Calculated properties

With HSE06, we obtain for tetra-auricupride (AuCu) (-0.8% uniaxial strain parallel to [110]) a computed energy gap of 0.0 eV.